DFT results

- HgCd4SeTe4 [R3m, rhombohedral], +1.5% (0001) biaxial strain, out-of-plane dimension fixed: SevenNet-l3i5 (machine-learned potential) lowest zone-centre optic mode frequency (negative when imaginary) 18.83 1/cm
- Ta2SiB [P6_3/mmc, hexagonal]: PBEsol lowest zone-centre optic mode frequency (negative when imaginary) 84.42 1/cm, phonon-limited basal-plane resistivity at 300 K 24.51 uOhm cm, phonon-limited resistivity along the c axis at 300 K 8.920 uOhm cm, total EPC strength λ 0.351, electron MFP at 300 K 8.355 nm
- In2GaP3 [P3m1, trigonal]: r2SCAN lowest zone-centre optic mode frequency (negative when imaginary) 38.46 1/cm
- PdTeO3 [P2_1/m, monoclinic], +0.5% equibiaxial strain in (001): r2SCAN+rVV10 lowest zone-centre optic mode frequency (negative when imaginary) 88.70 1/cm